DFT results

| Crystal | System | Method | Length of the Si–O bond to the leaving group [Å] |
|---|---|---|---|
| third intermediate along the aqueous H3PO4 etching pathway of SiO2, modeled as Si-O bond cleavage in the SiF3-OSi(OH)3 cluster | 6 further explicit waters, etchant at 1 mol/L, associative path; at this point: adduct | B3LYP-D4/C-PCM | 1.872 |